r2SCAN meta-GGA run on VCrMn4Co6B6 (space group Pm), (301) surface finished: surface formation energy = 3.0 J/m2
r2SCAN meta-GGA run on manganese tantalum vanadium nitride MnTa3V8N6 (space group Cm) finished: ΔHf = -1.0 eV atom⁻¹
r2SCAN meta-GGA run on calcium zirconium arsenide Ca3Zr2As3 (space group I4/mmm) finished: maximum local magnetic moment = 0.32 μ_B, Js = 0.00 T, magnitude of the spin polarisation of the Fermi-level density of states = 0.00 %, energy change from FM to the most stable non-FM ordering = -7.1 meV per magnetic atom
r2SCAN+rVV10 run on strontium scandium titanium sulfide SrSc2TiS6 (space group P2_12_12_1) finished: magnetic moment = 0.0 μB per atom
r2SCAN meta-GGA run on lanthanum molybdenum nitride LaMoN3 (space group R-3), (10-11) surface finished: surface formation energy = 0.7 J/m2
r2SCAN+U+rVV10 run on iron zirconium fluoride FeZrF7 (space group C2/c) finished: magnetic moment = 0.0 μB per atom
r2SCAN meta-GGA run on Co-Zn-In compound CoZn2In (space group P2_1) finished: volume per atom = 16 Å^3/atom
r2SCAN meta-GGA run on Ba3Mg2In3 (space group Cmcm) finished: volume per atom = 35 Å^3/atom
r2SCAN meta-GGA run on KSr5Ti4TaVN12 (space group P4mm) finished: ΔHf = -1.5 eV atom⁻¹
r2SCAN+U run on barium cuprate (space group P6/mmm) finished: magnetic moment = 0.1 μB per atom
r2SCAN meta-GGA run on Ni-Cu-Al compound Ni3CuAl4 (space group P4/mmm), (111) surface, no spin finished: surface formation energy = 1.8 J/m2
r2SCAN meta-GGA run on yttrium hafnium silicide YHfSi (space group P4/nmm) finished: calculated band gap Eg = 0.0 eV
r2SCAN meta-GGA run on C1b MnCoSb finished: ΔHf = -0.1 eV atom⁻¹
r2SCAN meta-GGA run on lithium ruthenium tantalum oxide Li2RuTaO6 (space group Pc), (011) surface finished: surface formation energy = 1.1 J/m2
r2SCAN+rVV10 run on bismuth indium telluride Bi2InTe3 (space group P-3m1) finished: ρ = 7.58 g/cm³, E_compound − E_competing phases = 41 meV per atom, cohesive energy (E_coh) = 2.80 eV atom⁻¹, electronic density of states at the Fermi level N(EF) = 0.09 per eV per atom
r2SCAN meta-GGA run on Be2CO4 (space group I-42d), (101) surface finished: surface formation energy = 0.9 J/m2